monoclinic Ga$_2$O$_3$, Zn$_\text{Ga}$-Zn$_\text{Ga}$, charge -1, spin 1/2, on the Ga site with 4 O at a mean 1.84 Å and the Ga site with 4 O at a mean 1.84 Å, about Cs symmetry, nucleus: Ga with 6 O at 1.89 to 2.11 Å, 3.54 Å from the atom with the most spin / DD-PBE0 on HSE06 geometries (remark: the isotropic part lacks core polarization) / Fermi contact term for ⁶⁹Ga -3.81 MHz / Ga-69 dipolar hyperfine constant A$_{dip}$ (A∥ = A$_{iso}$ + 2A_dip) 0.42 MHz
α-GaN, In$_\text{Ga}$-Vac$_\text{Ga}$, charge -2, spin 1/2, about Cs symmetry, nucleus: Ga with 4 N at 1.90 to 1.97 Å, 1.9 Å from the atom with the most spin, mean of 2 alike / r²SCAN on HSE06 geometries (remark: the isotropic part lacks core polarization; in a test radical the isotropic part was over 25% off the all-electron value) / Fermi contact term for ⁶⁹Ga -91.5 MHz / Ga-69 dipolar hyperfine constant A$_{dip}$ (A∥ = A$_{iso}$ + 2A_dip) 0.82 MHz
zinc-blende GaP (space group F-43m), N$_\text{P}$-Vac$_\text{Ga}$, charge -2, spin 1/2, about C1 symmetry, nucleus: Ga with 4 P at 2.34 to 2.38 Å, 2.34 Å from the atom with the most spin / r²SCAN on HSE06 geometries (remark: the isotropic part lacks core polarization; in a test radical the isotropic part was over 25% off the all-electron value) / Fermi contact term for ⁶⁹Ga -36.9 MHz / Ga-69 dipolar hyperfine constant A$_{dip}$ (A∥ = A$_{iso}$ + 2A_dip) 1.05 MHz
zinc-blende GaAs, point defect Mn$_\text{Ga}$, charge -1, spin 5/2, about Td symmetry, nucleus: Ga with 4 As at 2.42 to 2.47 Å, 4.02 Å from the atom with the most spin, mean of 12 alike / DD-PBE0 on HSE06 geometries (remark: the isotropic part lacks core polarization) / Fermi contact term for ⁶⁹Ga 15.4 MHz / Ga-69 dipolar hyperfine constant A$_{dip}$ (A∥ = A$_{iso}$ + 2A_dip) 0.63 MHz